compound; space group; functional; result
Sr2RhIrGa4; No. 38; r2SCAN; "stiffness matrix element C44 20.0 GPa; stiffness matrix element C55 30.0 GPa; stiffness matrix element C66 54.5 GPa"
Ba2LaInTe4; No. 10; r2SCAN+rVV10; "stiffness matrix element C11 56.9 GPa; stiffness matrix element C12 15.8 GPa; stiffness matrix element C13 27.7 GPa; stiffness matrix element C22 57.3 GPa; stiffness matrix element C23 26.2 GPa; stiffness matrix element C33 52.2 GPa"
Na6Zn(SO4)4·2H2O; No. 2; r2SCAN; "stiffness matrix element C11 68.0 GPa; stiffness matrix element C12 20.7 GPa; stiffness matrix element C13 35.6 GPa; stiffness matrix element C22 71.7 GPa; stiffness matrix element C23 27.6 GPa; stiffness matrix element C33 93.4 GPa"
YCoAl4; Pmma; r2SCAN; "stiffness matrix element C44 96.5 GPa; stiffness matrix element C55 70.6 GPa; stiffness matrix element C66 96.5 GPa"
CaIn2Ge2; No. 164; r2SCAN; "stiffness matrix element C11 107 GPa; stiffness matrix element C12 36.1 GPa; stiffness matrix element C13 26.1 GPa; stiffness matrix element C33 77.3 GPa; stiffness matrix element C44 26.2 GPa; stiffness matrix element C14 0.3 GPa"
ThAl2; No. 191; r2SCAN; "stiffness matrix element C11 192 GPa; stiffness matrix element C12 49.1 GPa; stiffness matrix element C13 61.8 GPa; stiffness matrix element C33 112 GPa; stiffness matrix element C44 79.4 GPa"
Ca2Fe2P2N; No. 12; r2SCAN; "stiffness matrix element C11 166 GPa; stiffness matrix element C12 36.2 GPa; stiffness matrix element C13 36.4 GPa; stiffness matrix element C22 158 GPa; stiffness matrix element C23 51.9 GPa; stiffness matrix element C33 118 GPa"
Ba2Cu3F12; No. 2; r2SCAN; "stiffness matrix element C24 -1.8 GPa; stiffness matrix element C25 1.9 GPa; stiffness matrix element C26 -3.0 GPa; stiffness matrix element C34 -4.4 GPa; stiffness matrix element C35 -1.2 GPa; stiffness matrix element C36 -3.7 GPa"